First-principles data

cubic double perovskite Br6Cs2InSb, -3% biaxial strain in the (111) plane by DFT-PBE => energy relative to the unstrained cell 3.147 meV/atom, mean in-plane stress, positive in tension -0.396 GPa
Ba2O6SnTi (Pmm2), +1% biaxial strain in the (010) plane by rigid-ion Morse (force field) (remark: doubtful) => energy relative to the unstrained cell 2.064 meV/atom, mean in-plane stress, positive in tension 2.420 GPa
AuCu3Sn4 (P2/m), +1% biaxial strain in the (001) plane by MACE-MPA-0 (machine-learned potential) => energy relative to the unstrained cell 1.086 meV/atom, mean in-plane stress, positive in tension 0.849 GPa
C4Hf3NZr2 (Cm), -3% biaxial strain in the (100) plane, other dimensions held by PET-OMat-S (machine-learned potential) => energy relative to the unstrained cell 43.06 meV/atom, mean in-plane stress, positive in tension -19.61 GPa
ordered In0.2Ga0.8N (R3m), -3% biaxial strain in the (0001) plane by PET-OMat-S (machine-learned potential) => energy relative to the unstrained cell 26.12 meV/atom, mean in-plane stress, positive in tension -11.62 GPa
V2NbN3 (P-6), +1.5% biaxial strain in the (0001) plane by DFT-r2SCAN => energy relative to the unstrained cell 9.260 meV/atom, mean in-plane stress, positive in tension 9.924 GPa
Hf3Ti2N5 (R-3m), -1.6% biaxial strain in the (0001) plane by MACE-MPA-0 (machine-learned potential) => energy relative to the unstrained cell 8.207 meV/atom, mean in-plane stress, positive in tension -7.651 GPa
AlIn2N7Sc4 (R3m), +0.75% uniaxial strain along [0001] by DFT-PBE => energy relative to the unstrained cell 0.678 meV/atom, uniaxial stress, positive in tension 2.701 GPa
ordered Sn1.5Ge1.5N4 (Pm), -1% biaxial strain in the (001) plane by DFT-PBEsol => energy relative to the unstrained cell 1.893 meV/atom, mean in-plane stress, positive in tension -2.035 GPa
BN (P-6m2), +0.8% biaxial strain in the (0001) plane by rev-vdW-DF2 => energy relative to the unstrained cell 3.632 meV/atom, mean in-plane stress, positive in tension 8.380 GPa
ordered In0.5Ga0.5S0.125Se0.875 (Pm), +2.4% uniaxial strain along [010], other dimensions held by CHGNet 0.3.0+D3(BJ) (machine-learned potential) => energy relative to the unstrained cell 1.782 meV/atom, uniaxial stress, positive in tension 0.860 GPa
ordered Ga0.75Al0.25P0.75As0.25 (R3m), -4.5% biaxial strain in the (11-20) plane, other dimensions held by GFN1-xTB (tight binding) => energy relative to the unstrained cell 50.89 meV/atom, mean in-plane stress, positive in tension -9.036 GPa
FeIrNi2 (Pmm2), +1.5% uniaxial strain along [010], other dimensions held by MACE-MPA-0 (machine-learned potential) => energy relative to the unstrained cell 2.810 meV/atom, uniaxial stress, positive in tension 4.826 GPa
cubic cadmium telluride, -1% biaxial strain in the (111) plane by DFT-r2SCAN => energy relative to the unstrained cell 1.854 meV/atom, mean in-plane stress, positive in tension -0.733 GPa
Pb3Sr (Pm-3m), +3% biaxial strain in the (111) plane by PET-OMAD-S (machine-learned potential) => energy relative to the unstrained cell 10.93 meV/atom, mean in-plane stress, positive in tension 1.782 GPa
SeTe (P3221), -0.8% biaxial strain in the (0001) plane by PBE+D3(BJ) => energy relative to the unstrained cell 0.518 meV/atom, mean in-plane stress, positive in tension -0.342 GPa
AsCa2Cl (P3m1), +1.5% biaxial strain in the (0001) plane by PET-MAD-S 1.6 (machine-learned potential) => energy relative to the unstrained cell 2.800 meV/atom, mean in-plane stress, positive in tension 0.980 GPa
ordered Hf0.75Zr0.25O2 (Pmm2), +0.75% biaxial strain in the (100) plane by PET-OMAD-S+D3(BJ) (machine-learned potential) => energy relative to the unstrained cell 1.174 meV/atom, mean in-plane stress, positive in tension 2.276 GPa
C6Hf5Nb (C2/m), +2.4% biaxial strain in the (001) plane by PET-OMAD-S (machine-learned potential) => energy relative to the unstrained cell 18.60 meV/atom, mean in-plane stress, positive in tension 10.36 GPa
PbS5Sn4 (I4/mmm), -0.8% biaxial strain in the (001) plane by DFT-PBEsol => energy relative to the unstrained cell 1.695 meV/atom, mean in-plane stress, positive in tension -1.373 GPa
ScAlO3 (scandium aluminate) (R3m), +1% uniaxial strain along [11-20] by rigid-ion Morse (force field) => energy relative to the unstrained cell 0.699 meV/atom, uniaxial stress, positive in tension 2.160 GPa
N2PbTi (P4/nmm), -2.4% biaxial strain in the (100) plane by DFT-r2SCAN => energy relative to the unstrained cell 10.42 meV/atom, mean in-plane stress, positive in tension -4.916 GPa
HgIn (R-3m), +1.2% biaxial strain in the (0001) plane by r2SCAN+SOC (remark: doubtful) => energy relative to the unstrained cell 0.659 meV/atom
MoSeTe (R3m), -2.4% biaxial strain in the (0001) plane by PBE+D3(BJ) => energy relative to the unstrained cell 15.50 meV/atom, mean in-plane stress, positive in tension -4.804 GPa